crystal & symmetry & case & method & electronic density of states near the Fermi level (within about 0.4 eV) [states/eV per atom] \\
\hline
Hf2TiInC & P2/m & Pb substituting for In, 1 in 6 & r2SCAN & 0.604 \\